Computed values

We ran PET-MAD-S 1.6 (machine-learned potential) on NbTi3O8 (space group C2/m) (-1.2% equibiaxial strain in (001)) and found that its strain energy per atom is 2.461 meV/atom and its direction-averaged in-plane stress σip (positive for tension) is -3.111 GPa.
We ran PBE on RbCaInP2 (space group P-4m2) (+2.4% equibiaxial strain in (001)) and found that its strain energy per atom is 7.114 meV/atom and its direction-averaged in-plane stress σip (positive for tension) is 1.290 GPa.
When Si2GeSn (space group P3m1) (+2.4% equibiaxial strain in (10-10)) is calculated with GFN1-xTB (tight binding), the strain energy per atom is 10.35 meV/atom and the direction-averaged in-plane stress σip (positive for tension) is 2.691 GPa.
We ran SevenNet-l3i5 (machine-learned potential) on K3B2Nb3O12 (space group P31m) (+0.8% equibiaxial strain in (0001)) and found that its strain energy per atom is 1.707 meV/atom and its direction-averaged in-plane stress σip (positive for tension) is 2.423 GPa.
When LuYAl2O6 (space group R32) (+0.5% equibiaxial strain in (10-10)) is calculated with PBEsol (remark: doubtful: the cells may differ in a second way, such as a distortion that only some of them made, so their differences needn't come from the stated change), the strain energy per atom is 0.060 meV/atom and the direction-averaged in-plane stress σip (positive for tension) is 1.181 GPa.
When GaAl2N3 (space group P3m1) (+2% biaxial strain in the (0001) plane) is calculated with CHGNet 0.3.0 (machine-learned potential), the strain energy per atom is 9.134 meV/atom and the direction-averaged in-plane stress σip (positive for tension) is 6.174 GPa.
When GeBi4Te7 (space group P-3m1) (uniaxial strain ∥ [0001]: -1%) is calculated with GFN1-xTB (tight binding), the strain energy per atom is 0.285 meV/atom and the uniaxial stress (tension positive) is -0.316 GPa.
When PdPtGeSi (space group Pm) (-4.5% equibiaxial strain in (100)) is calculated with PET-MAD-S 1.6 (machine-learned potential), the strain energy per atom is 43.09 meV/atom and the direction-averaged in-plane stress σip (positive for tension) is -10.05 GPa.
When senarmontite (Sb2O3) (+0.5% equibiaxial strain in (001)) is calculated with MACE-MPA-0+D3(BJ) (machine-learned potential), the strain energy per atom is 0.121 meV/atom and the direction-averaged in-plane stress σip (positive for tension) is 0.216 GPa.
When In3AlSb4 (space group Pmm2) ((100) biaxial strain, ε∥ = +1.5%, ε⊥ = 0) is calculated with SevenNet-0 (machine-learned potential), the strain energy per atom is 4.143 meV/atom and the direction-averaged in-plane stress σip (positive for tension) is 1.223 GPa.
When CuGaAsBr (space group I212121) ([100], [010] shear strain component = +2.25%) is calculated with PBE, the strain energy per atom is 1.162 meV/atom.
We ran MACE-MPA-0 (machine-learned potential) on Mn3Co2Ni7 (space group P2/m) ((001) biaxial strain, ε∥ = +1.6%, ε⊥ = 0) and found that its strain energy per atom is 7.700 meV/atom and its direction-averaged in-plane stress σip (positive for tension) is 6.499 GPa.
When WMoSe2Te2 (space group P-6m2) ((0001) biaxial strain, ε∥ = +2.4%, ε⊥ = 0) is calculated with PBE (remark: doubtful: it includes the strain energy of another functional's geometry), the strain energy per atom is -23.00 meV/atom.
We ran MACE-MPA-0 (machine-learned potential) on TaNb2MoCo8 (space group R3m) (+2% biaxial strain in the (0001) plane, other dimensions held) and found that its strain energy per atom is 15.08 meV/atom and its direction-averaged in-plane stress σip (positive for tension) is 9.173 GPa.
We ran MEAM (force field) on CoPd (space group P-6m2) (uniaxial strain ∥ [11-20]: +2.4%) and found that its strain energy per atom is 3.988 meV/atom and its uniaxial stress (tension positive) is 3.887 GPa.
We ran PBEsol on a sheet of ScTeCl (+3% biaxial strain in its plane) and found that its strain energy per atom is 11.65 meV/atom and its average in-plane stress σ2D (+ tensile, − compressive) is 1.393 N/m.
When SiGe (space group Pmma) (uniaxial strain ∥ [001]: +2.4%) is calculated with PBE, the strain energy per atom is 4.067 meV/atom and the uniaxial stress (tension positive) is 2.568 GPa.
When Pb3S2Se (space group Immm) (uniaxial strain ∥ [100]: +1.5%) is calculated with PBEsol, the strain energy per atom is 1.143 meV/atom and the uniaxial stress (tension positive) is 0.920 GPa.
We ran PBEsol on PbSn4S5 (space group I4/mmm) (uniaxial strain ∥ [110]: -1%) and found that its strain energy per atom is 1.222 meV/atom and its uniaxial stress (tension positive) is -1.594 GPa.
We ran MACE-MPA-0 (machine-learned potential) on Ga2Al3P3As2 (space group R3m) (uniaxial strain ∥ [0001]: +2.25%) and found that its strain energy per atom is 4.545 meV/atom and its uniaxial stress (tension positive) is 2.971 GPa.
When cubic SrTiO3 (space group Pm-3m) (+2.4% biaxial strain in the (110) plane, other dimensions held) is calculated with PBEsol, the strain energy per atom is 17.03 meV/atom and the direction-averaged in-plane stress σip (positive for tension) is 9.473 GPa.
We ran SevenNet-0 (machine-learned potential) on InAlAsSb (space group P3m1) (-0.75% equibiaxial strain in (10-10)) and found that its strain energy per atom is 0.773 meV/atom and its direction-averaged in-plane stress σip (positive for tension) is -0.558 GPa.
We ran PBE on Ti4N4SO (space group Cm) ([100], [010] shear strain component = +3%) and found that its strain energy per atom is 0.988 meV/atom and its shear stress τ is 0.618 GPa.
We ran LDA on ZrSnSSe3 (space group P3m1) (-1% biaxial strain in the (0001) plane) and found that its strain energy per atom is 1.997 meV/atom and its direction-averaged in-plane stress σip (positive for tension) is -1.441 GPa.
When a two-dimensional crystal of Hf3Se5S (biaxial in-plane strain ε = +1.6%) is calculated with SevenNet-l3i5+D3(BJ) (machine-learned potential), the strain energy per atom is 4.904 meV/atom and the average in-plane stress σ2D (+ tensile, − compressive) is 1.198 N/m.
We ran PET-OMAD-S+D3(BJ) (machine-learned potential) on Cd2STe (space group P3m1) (uniaxial strain ∥ [11-20]: -0.5%) and found that its strain energy per atom is 0.084 meV/atom and its uniaxial stress (tension positive) is -0.198 GPa.
When GaAlSeS (space group P3m1) (+2.4% biaxial strain in the (0001) plane, other dimensions held) is calculated with r²SCAN+D3(BJ), the strain energy per atom is 10.94 meV/atom and the direction-averaged in-plane stress σip (positive for tension) is 3.078 GPa.
We ran PBEsol on vacancy-ordered double perovskite Rb2SnBr6 (-1.5% equibiaxial strain in (001)) and found that its strain energy per atom is 1.027 meV/atom and its direction-averaged in-plane stress σip (positive for tension) is -0.318 GPa.
When rock-salt AgCl (space group Fm-3m) (uniaxial strain ∥ [001]: +0.8%) is calculated with MACE-MPA-0 (machine-learned potential), the strain energy per atom is 0.043 meV/atom and the uniaxial stress (tension positive) is 0.076 GPa.
When Sc2GaAl3N6 (space group Cm) (+1% [100] uniaxial strain, lateral dimensions fixed) is calculated with MACE-MPA-0 (machine-learned potential), the strain energy per atom is 0.846 meV/atom and the uniaxial stress (tension positive) is 2.691 GPa.
We ran r2SCAN on Hg3Zn3SeTe5 (space group P3m1) (+1% biaxial strain in the (0001) plane) and found that its strain energy per atom is 1.517 meV/atom and its direction-averaged in-plane stress σip (positive for tension) is 0.808 GPa.
We ran SevenNet-l3i5 (machine-learned potential) on hcp Au (space group P63/mmc) (-0.5% biaxial strain in the (11-20) plane) and found that its strain energy per atom is 0.234 meV/atom and its direction-averaged in-plane stress σip (positive for tension) is -0.396 GPa.